First-principles data

beryllium sulphide in P6₃mc by r2SCAN meta-GGA → energy above the hull (EAH) 0.0 meV atom⁻¹, cohesion energy 4.60 eV atom⁻¹, density ρ 2.36 g cm⁻³; vs lab value: BeS (F-43m): cohesive energy = 824 kJ/mol (heats of formation); BeS (cubic, F-43m): density = 2.36 g/cm³ (298 K)
niobium sulfide (NbS₄) in C2/c by r²SCAN+rVV10 → mean onsite force constant of the niobium atoms 377 N/m, mean onsite force constant of the sulfur atoms 178 N/m
Pb2(BO3)Br in P321, at 300 K by r2SCAN meta-GGA → lattice contribution to the thermal conductivity parallel to a 1.1 W m⁻¹ K⁻¹, κL along b 1.1 W m⁻¹ K⁻¹, c-axis phonon thermal conductivity kph 0.54 W m⁻¹ K⁻¹
palladium boride (Pd₃B) in Pnma by r2SCAN meta-GGA → ρa(300 K) 23 μΩ·cm, ρ (I ∥ b) at room temperature 13 μΩ·cm, electrical resistivity along the c axis at room temperature 12 μΩ·cm; vs lab value: resistivity = 10 μΩ cm (293 K)